{"compound": "monoclinic ZrO2(-111) hydroxylated to 4.5 bridged OH groups/nm²", "system": "surface Zr atom (bonded to 8 O; 1.9 Å below the adsorbate-free surface's top heavy atom) beside intact adsorbed HCOOH, surface coverage 0.75 nm⁻²", "method": "r2SCAN ΔSCF on r2SCAN+rVV10 geometries", "remark": "its lab check passed, but had no case like this; at best metastable, as a reacted form is lower; a bond of the surface opens; less sure for a transition metal in a compound", "Zr 3d5/2 binding energy shift relative to the substrate peak [eV]": 0.20, "ΔBE_initial(Zr 3d5/2) vs. substrate peak [eV]": 0.15, "core-hole screening contribution to the Zr 3d5/2 BE shift relative to the substrate signal [eV]": 0.05}